Computed values

According to rigid-ion Morse (force field), CaFe2O4-type SrSc$_2$O$_4$ has a V/N of 12.5 Å³ per atom.